At the LAK level, L12 Mn3Ge (space group Pm-3m) (-1.2% uniaxial strain along [001]) shows a total magnetic moment per atom of 2.93 μB/atom. Experimentally, unstrained Mn3Ge (D0_22, I4/mmm) has a saturation moment per atom of 0.23 μB (298 K, composition Mn3.4Ge).

According to PET-OMat-S+D3(BJ) (machine-learned potential), CaFeOTe (space group P2_1/m, monoclinic) has a Debye temperature from elastic constants of 355.9 K.

According to AM05, W2MnCr3 (space group Amm2, orthorhombic) has a density of states within about 0.2 eV of the Fermi energy of 0.976 states/eV per atom.

At the rVV10 level, ZrSe5 (space group Cmcm, orthorhombic) (uniaxial [001] strain of -2.4%, laterally clamped) shows a strain energy Es of 3.742 meV atom⁻¹ and a tension-positive uniaxial stress of -1.891 GPa.

According to DFT (PBEsol), AgBiS (space group Pnma, orthorhombic) has a volume of 27.1 Å^3/atom.

According to PBEsol0, ordered In0.8Al0.2P0.2As0.8 (space group R3m, rhombohedral) (uniaxial strain ∥ [11-20]: -2%) has a computed lowest direct band-gap energy E_dir of 1.509 eV, a strain energy Es of 3.093 meV atom⁻¹ and a tension-positive uniaxial stress of -1.924 GPa.

According to PET-OMAD-S (machine-learned potential), TaMoSi (space group Fmmm) has a Voigt–Reuss–Hill shear modulus of 105.0 GPa, an isotropic Young's modulus in the Voigt–Reuss–Hill (VRH) scheme of 270.5 GPa, a Hill-averaged Poisson ratio of 0.289, a polycrystalline longitudinal sound velocity of 5.600 km s⁻¹, an aggregate shear-wave velocity VS of 3.053 km s⁻¹ and a Debye temperature from elastic constants of 411.1 K.

At the r2SCAN+rVV10+SOC level, CaTlInBr2Cl2 (space group Cm, monoclinic) shows an orientationally averaged effective hole mass (harmonic average) of 1.414 m₀ and a formation energy referenced to the Cm phases of CaTlInBr4 and CaTlInCl4 of 3.417 meV atom⁻¹.

According to r2SCAN meta-GGA, In2Ga2Al3Sb7 (space group R3m, rhombohedral) has a ρ of 5.002 g/cm^3, an average distance from each atom to its closest neighbor of 2.686 Å, an a-axis length of 4.435 Å, a unit-cell edge length c of 76.16 Å and a mean distance d_avg of the 4 nearest atoms from the Sb site of 2.718 Å.

According to HISS+SOC, CoAuP (space group P4/nmm, tetragonal) has a density of states within about 0.2 eV of the Fermi energy of 0.232 states/eV per atom.

According to DFT (PBEsol), Cd2Si2P3Bi (space group C2, monoclinic) has an electron effective mass m* of 0.13 m₀.

At the DFT-LDA level, CuSe (space group Pmmn) shows a density of states within about 0.2 eV of the Fermi energy of 0.475 states/eV per atom.

At the DFT (PBEsol) level, SrCaPt2Ga (space group Imm2) shows a Debye temperature from elastic constants of 239.6 K.

According to PET-OMat-S (machine-learned potential), ordered WAl0.5Ga0.5S4 (space group Cm, monoclinic) (sheared by +2.25% between the [010] and [100] axes) has a lowest q = 0 optical phonon frequency ν_opt (minus sign if imaginary) of 78.61 1/cm.

According to PET-MAD-S 1.6 (machine-learned potential), Zn2SnSiSb4 (space group I-4) has an E_form of -0.06 eV atom⁻¹.

At the HSEsol+SOC level, TiNbNi2Zn2 (space group P-3m1, trigonal) shows a density of states within about 0.2 eV of the Fermi energy of 0.346 states/eV per atom.